Computed values

Calculations on orthorhombic AsCdGeP (#24) with Boltzmann equation in r²SCAN yield a relative coherence contribution to the lattice thermal conductivity at room temperature (r2SCAN) of 1.00 %, a κL anisotropy (max/min) at room temperature from the r²SCAN phonon BTE of 1.10, a lowest principal lattice thermal conductivity at room temperature from the phonon Boltzmann equation with r2SCAN force constants of 7.91 W/(m·K), an average frequency-normalised phonon broadening at room temperature at the r2SCAN level of 1.0 % and a r2SCAN BTE lattice thermal conductivity at room temperature, averaged over x, y and z of 8.31 W/(m·K).

With r²SCAN+rVV10, we obtain for tetragonal AgCuGaSe4Zn (#82) a calculated bandgap energy of 0.0 eV.

Calculations on trigonal BiKNi2Sb2Zr2 (#156) with DFT (r2SCAN) yield an elastic shear modulus of 33 GPa and an E-modulus of 83 GPa.

Calculations on Ba3Si4C2 (Ibam) with DFT (r2SCAN) yield a total magnetic moment per atom of 0.0 μB/atom.

With DFT (r2SCAN), we obtain for the (010) surface of NaCoPtO4 (Pmmn) (no spin) a surface energy σ of 0.6 J/m².

With DFT (r2SCAN), we obtain for monoclinic Cs4Ga2SnTe8Zn (#9) (temperature: 300) a highest principal lattice thermal conductivity (LTC) at room temperature from an r2SCAN phonon BTE calculation of 0.30 W/(m·K), an isotropic average of the lattice thermal conductivity tensor at room temperature without isotopic disorder (phonon Boltzmann equation, r2SCAN meta-GGA) of 0.25 W/(m·K), a four-phonon scattering fraction for heat-carrying modes at room temperature from the Boltzmann transport equation with r2SCAN of 21.6 %, a Λ at κ_cum/κL = 0.5 (r2SCAN phonon BTE, 300 K) of 13.5 nm, a κ_lat along the a axis at room temperature from the phonon Boltzmann equation in r2SCAN of 0.30 W/(m·K) and a phonon thermal conductivity along b at room temperature from r²SCAN Boltzmann transport calculations of 0.29 W/(m·K).

With DFT (r2SCAN), we obtain for trigonal Ru5Ta7 (#164) (remark: the magnetic order is undecided) a largest local moment of 0.37 μB, a magnetization of 0.05 T, an absolute DOS spin polarization at EF of 40 % and an energy of the lowest non-ferromagnetic order relative to the ferromagnetic state of 2 meV per magnetic atom.

Calculations on CaBeAlSiAs (P3m1) (gap: own, wavelength: 365, period: 100, width: 30, height: 150) with Meep, on r²SCAN yield a wire-grid extinction ratio (ER) at λ = 365 nm of 48.3 dB and an optical transmission through the wire-grid polarizer (WGP) at 365 nm of 55 %.

Calculations on rhombohedral AlBNP (#160) with r²SCAN+rVV10 yield a volume per atom of 11 Å^3/atom.

Calculations on tetragonal Al2MgSe4 (#121) with r²SCAN+rVV10 yield a volume per atom of 25 Å^3/atom.

Calculations on Cs2ZnAlAs2I (I-4m2) with DFT (r2SCAN) yield a formation energy from the elements of -0.9 eV atom⁻¹.

Calculations on hexagonal CN4V5 (#187) with DFT (PBEsol) yield an incompressibility of 350 GPa.

Calculations on tetragonal AlGeO6SiTl (#88) with hybrid DFT (HSE06) yield a calculated bandgap energy of 5.9 eV.

With r²SCAN+U, we obtain for tetragonal Fe2IrLiO8Rh2 (#96) a volume per atom of 11 Å^3/atom.

With DFT (r2SCAN), we obtain for orthorhombic Ag3Mn (#65) a formation energy from the elements of 0.1 eV atom⁻¹.

Calculations on TiSn3O8 (Pc) with hybrid DFT (HSE06) yield a formation energy from the elements of -2.0 eV atom⁻¹.